We ran r²SCAN on O₂₀Pb₇Zr₃ (Cmmm) and found that its atomic volume is 13.8 Å³ per atom. We ran r²SCAN on NbPd₆Tl (P4/mmm) and found that its mass per unit volume is 12.20 g/cm³, its formation energy with respect to competing phases is -13 meV per atom, its cohesive energy per atom is 4.51 eV atom⁻¹ and its total DOS at the Fermi energy is 0.15 per eV per atom. We ran r2SCANh on Al₂GeN₄Zn (I4̄2m) (remark: without LO-TO splitting) and found that its top zone-centre optical mode is 762 cm-1. We ran r²SCAN on monoclinic Cu₂GeS₃ and found that its κL along a at 300 K (BTE, r2SCAN) is 6.18 W/m-K, its lattice thermal conductivity along the b axis at 300 K (BTE, r2SCAN) is 5.95 W/m-K, its c-axis κ_lat at 300 K from first-principles Boltzmann transport (r²SCAN) is 6.14 W/m-K, its MFP below which phonons contribute 50% of κ_lat at 300 K (r²SCAN, BTE) is 136.5 nm, its directionally averaged lattice thermal conductivity κl at 300 K for a monoisotopic composition (Peierls–Boltzmann equation, r2SCAN) is 6.05 W/m-K and its four-phonon scattering rate of heat-carrying phonons normalized to their total rate at 300 K (Boltzmann equation, r2SCAN functional) is 13.0 %. Measurements on Cu2GeS3 (Cc) find a thermal conductivity of 1.2 W/(m K) (polycrystal, 298 K). We ran ensemble Monte Carlo (on r2SCAN's valleys corrected by HSE06) on MgS₂Zn (Pna2₁) (bands: hse06, direction: fastest, kelvin: 300, field: 100, length: 50) and found that its electron peak velocity v_peak is 1.82 10⁷ cm/s, its field required for 90% of maximum electron velocity is 86 kV/cm, its electric field at peak electron drift velocity is 110 kV/cm, its percentage fall in electron velocity from its maximum on doubling the field is 38 %, its electron drift velocity at 100 kV/cm is 1.78 10⁷ cm/s and its electron ⟨E⟩ at 100 kV/cm is 0.207 eV. We ran r²SCAN on the (11-20) surface of Sc2(CN2)3 (R-3c) and found that its surface energy σ is 0.67 J/m2. We ran r²SCAN on RuNbO4 (I41md) and found that its luminous transmittance in daylight (10 nm film) is 54 %, its negative of the ratio of the real to the imaginary part of the permittivity at 633 nm is 0.00, its optical reflectivity at a wavelength of 633 nm is 31 %, its polarization contrast in reflectance at 633 nm is 2 points, its ⟨ε2^inter⟩ (λ = 800–2500 nm) is 7.6 and its average C_abs/V of a small sphere in water (λ = 700–1350 nm) is 5.4 μm² per μm³. When CaCu₃Ge₂ (C2/m) is calculated with r²SCAN, the ΔHf is -0.28 eV atom⁻¹. We ran r²SCAN on BaGeHIn (P3m1) and found that its bulk modulus B is 43 GPa. We ran r²SCAN on Al₃Ti (I4/mmm) and found that its atomic volume is 15.6 Å³ per atom. When huntite-type Al₃B₄O₁₂Sm is calculated with PBEsol, the energy to promote an f electron to empty band states (Hubbard-I limit) is 7.8 eV. We ran r2SCAN+rVV10 on Mg₃S₂Se (Cc) and found that its ΔHf is -1.57 eV atom⁻¹. When Cd₂MgTe₃ (Cc) (temperature: 300) is calculated with Boltzmann equation in r2SCAN+rVV10, the BTE-calculated mean phonon thermal conductivity κph at 300 K using the r²SCAN functional is 3.51 W/m-K, the vdW-corrected r2SCAN phonon thermal conductivity κph in the direction of poorest heat conduction at 300 K is 3.30 W/m-K, the highest-to-lowest directional ratio of lattice thermal conductivity κl at 300 K obtained by solving the BTE with r2SCAN force constants is 1.17 and the r2SCAN BTE mode-averaged phonon linewidth normalized by frequency at 300 K is 1.74 %. We ran G₀W₀@r2SCAN on Nb₃Sb (Pm3̄n) and found that its excited-electron lifetime at 2 eV from one-shot GW is 12.2 fs, its inelastic mean free path of electrons at 2 eV from one-shot GW is 6.0 nm, its inelastic mean free path of electrons at 5 eV from one-shot GW is 0.6 nm, its quasihole lifetime at 2 eV from one-shot GW is 5.1 fs and its hole IMFP at 2 eV (G0W0) is 1.3 nm. When AuCuS (Cmcm) is calculated with r²SCAN, the atomic volume is 20.6 Å³ per atom. When O₁₉Os₆Pb₄ (I23) is calculated with r²SCAN, the mass per unit volume is 9.66 g/cm³, the formation energy with respect to competing phases is 2 meV per atom, the cohesive energy per atom is 5.15 eV atom⁻¹ and the total DOS at the Fermi energy is 0.12 per eV per atom.